Simulation summary

## MgO [Fm-3m], recoiling O atom, bonded to 6 Mg, 184-atom cell at 0 K, kicked along [-0.24 -0.73 1], 37° from pointing at a bonded neighbour, on a line that passes 0.7 Å from the O atom 2.9 Å ahead
r2SCAN molecular dynamics results
remark: this method missed its lab check in oxides
Ed (any lasting lattice damage): 23.7 eV

## α-cristobalite SiO2(101) with 4.9 single silanols per nm², O atom (in a molecule with no bond to the surface; bonded to H and C; accepting 2 H bonds from O, donating an H bond to O) of intact adsorbed MeOH, coverage 0.61 per nm²
r2SCAN ΔSCF on r2SCAN+rVV10 geometries results
remark: not checked against measurements
chemical shift ΔEb of the O 1s binding energy relative to O bound to H and C in gaseous methyl alcohol: 0.02 eV
initial-state part of the O 1s shift (relative to O bonded to H and C in gaseous MeOH): 1.36 eV
final-state (screening) part of the O 1s shift (relative to O bonded to H and C in gaseous MeOH): -1.34 eV